Within r²SCAN, the orthorhombic Ba2SnBi2 (010) surface in Immm, no. 71 (11.1 Å film) is found to have a near-Fermi-level density of states (DOS, window half-width ≈ 0.2 eV) of 0.529 states/eV per atom.
A (11-20) film of Fe6Co (about 10 Å thick ({321} on the underlying cubic axes), with Al for the outermost Fe) was studied in HSE06, where its near-Fermi-level density of states (DOS, window half-width ≈ 0.2 eV) equals 0.329 states/eV per atom, its near-E_F spin polarization equals -22.91 % and its largest on-site spin moment equals 3.054 μ_B.
Within r²SCAN, a neutral Sc vacancy (11-fold site) in tetragonal Sc5Sn2Sb in I4/mcm, no. 140 (32-atom cell, from the pure elements) is found to have a ΔE_f of 1.51 eV.
Within PET-OMat-S (machine-learned potential), FeGa2Se4 in I-42m is found to have a volume of 24.9 Å³ per atom.